PBEsol predicts that the BeTa2(101) surface in I4/mcm, No. 140 (3.8 Å slab) has a work function of 4.20 eV.

RPBE predicts that the Ga3P2Sb(010) surface in Imm2, No. 44 (12.2 Å slab) has an ionization energy of 4.40 eV.

PBE0@PBE gives the Si-I(111) surface (H-passivated thin film, t = 12.5 Å) an ionization energy of 5.44 eV.

rev-vdW-DF2 predicts that a nanosheet of NiPtO4 in P2/m, No. 10 (1-layer-thick film) has an electron affinity of 7.04 eV.